When TaRhS₄ (Pmn2₁) is calculated with r²SCAN+SOC, the hole-band spin splitting is 1 meV, the CB spin splitting is 0.00 meV and the spin-splitting strength α in the conduction band is 0.13 eV Å.